Calculated properties

## InTiRh2 (P4/mmm, #123)
DFT-r2SCAN results
optical absorption per unit volume of a small spherical particle in water between 400 and 700 nm: 9.5 μm²/μm³
optical absorption per unit volume of a small spherical particle in water between 700 and 1350 nm: 5.7 μm²/μm³

## Pt2MnLa (R-3m, #166)
DFT-r2SCAN results
optical absorption per unit volume of a small spherical particle in water between 400 and 700 nm: 14 μm²/μm³
optical absorption per unit volume of a small spherical particle in water between 700 and 1350 nm: 5.6 μm²/μm³

## TaAl14 (P42/mnm)
DFT-r2SCAN results
optical absorption per unit volume of a small spherical particle in water between 400 and 700 nm: 5.7 μm²/μm³
optical absorption per unit volume of a small spherical particle in water between 700 and 1350 nm: 1.7 μm²/μm³

## Ir3Fe5 (Cmmm, #65)
DFT-r2SCAN results
optical absorption per unit volume of a small spherical particle in water between 400 and 700 nm: 12 μm²/μm³
optical absorption per unit volume of a small spherical particle in water between 700 and 1350 nm: 5.3 μm²/μm³

## Al3Cr (I4/mmm, #139)
DFT-r2SCAN results
optical absorption per unit volume of a small spherical particle in water between 400 and 700 nm: 9.8 μm²/μm³
optical absorption per unit volume of a small spherical particle in water between 700 and 1350 nm: 4.2 μm²/μm³

## Sm2Pt6P3 (I41/amd)
DFT-r2SCAN results
optical absorption per unit volume of a small spherical particle in water between 400 and 700 nm: 16 μm²/μm³
optical absorption per unit volume of a small spherical particle in water between 700 and 1350 nm: 6.8 μm²/μm³

## GaNiY (Pnma, #62)
DFT-r2SCAN results
optical absorption per unit volume of a small spherical particle in water between 400 and 700 nm: 20 μm²/μm³
optical absorption per unit volume of a small spherical particle in water between 700 and 1350 nm: 6.1 μm²/μm³

## In6Au2Sr (P4/mmm, #123)
DFT-r2SCAN results
optical absorption per unit volume of a small spherical particle in water between 400 and 700 nm: 8.4 μm²/μm³
optical absorption per unit volume of a small spherical particle in water between 700 and 1350 nm: 1.7 μm²/μm³

## Ga3Ca2Sr2 (C2/m, #12)
DFT-r2SCAN results
optical absorption per unit volume of a small spherical particle in water between 400 and 700 nm: 33 μm²/μm³
optical absorption per unit volume of a small spherical particle in water between 700 and 1350 nm: 6.4 μm²/μm³

## AlAg2PdSc4 (R-3m, #166)
DFT-r2SCAN results
optical absorption per unit volume of a small spherical particle in water between 400 and 700 nm: 24 μm²/μm³
optical absorption per unit volume of a small spherical particle in water between 700 and 1350 nm: 8.9 μm²/μm³

## AuCu3Sc2 (P4mm, #99)
DFT-r2SCAN results
optical absorption per unit volume of a small spherical particle in water between 400 and 700 nm: 15 μm²/μm³
optical absorption per unit volume of a small spherical particle in water between 700 and 1350 nm: 7.5 μm²/μm³

## RhTaB2 (Pnma, #62)
DFT-r2SCAN results
optical absorption per unit volume of a small spherical particle in water between 400 and 700 nm: 13 μm²/μm³
optical absorption per unit volume of a small spherical particle in water between 700 and 1350 nm: 4.3 μm²/μm³

## GaNiS2 (R3m, #160)
DFT-r2SCAN results
optical absorption per unit volume of a small spherical particle in water between 400 and 700 nm: 14 μm²/μm³
optical absorption per unit volume of a small spherical particle in water between 700 and 1350 nm: 15 μm²/μm³

## Ag3Mg2La (P4/mmm, #123)
DFT-r2SCAN results
optical absorption per unit volume of a small spherical particle in water between 400 and 700 nm: 20 μm²/μm³
optical absorption per unit volume of a small spherical particle in water between 700 and 1350 nm: 3.7 μm²/μm³

## Ga9In2Mg (P4/mmm, #123)
DFT-r2SCAN results
optical absorption per unit volume of a small spherical particle in water between 400 and 700 nm: 3.7 μm²/μm³
optical absorption per unit volume of a small spherical particle in water between 700 and 1350 nm: 1.1 μm²/μm³

## titanium diarsenide (TiAs2) (C2/m, #12)
DFT-r2SCAN results
optical absorption per unit volume of a small spherical particle in water between 400 and 700 nm: 10 μm²/μm³
optical absorption per unit volume of a small spherical particle in water between 700 and 1350 nm: 4.5 μm²/μm³